{"compound": "Cs2K2NaLi3Te4", "space_group": "Fmm2", "method": "vdW-DF2", "hole mass (harmonic mean over directions) [m_e]": 0.903, "energy of mixing from CsKNa2Te2 and CsKLi2Te2 in the P4mm structure [meV/atom]": 8.417}
{"compound": "PbZn3S4", "space_group": "I-42m", "method": "TASK", "hole mass (harmonic mean over directions) [m_e]": 1.017}